First-principles data

When tetragonal AgAuIn2Te4 (space group I-42m) is calculated with MS2 (remark: doubtful: it includes the strain energy of another functional's geometry), the formation energy is -0.2 eV per atom. We ran DFT (PBEsol) on monoclinic Cd8SeS3Te4 (space group C2) and found that its formation energy is -0.5 eV per atom. We ran N12 on orthorhombic AlNbF8 (space group Amm2) (remark: doubtful: it includes the strain energy of another functional's geometry) and found that its formation energy is -3.2 eV per atom. When orthorhombic BaCuSi2 (space group Cmcm) is calculated with PET-OMat-S (machine-learned potential), the formation energy is -0.3 eV per atom.